Computed values

| compound | theory | remark | shortest interfacial Al–Ru bond, adsorbate Al to surface Ru [Å] | shortest interfacial C–Ru bond, adsorbate C to surface Ru [Å] | maximum Al-C bond length within the adsorbate [Å] |
|---|---|---|---|---|---|
| Al(CH3)3(ads) on Ru(10-15) | rev-vdW-DF2 | some starts fell apart, so it may be short-lived | 2.51 | 2.18 | 2.33 |